DFT results

When YScSn2 in Amm2 is calculated with SevenNet-0 (machine-learned potential), the E<sub>form</sub> is -0.7 eV/atom.
We ran DFT-r2SCAN on NaLiSrSiO4 in I-4 and found that its E<sub>form</sub> is -2.8 eV/atom.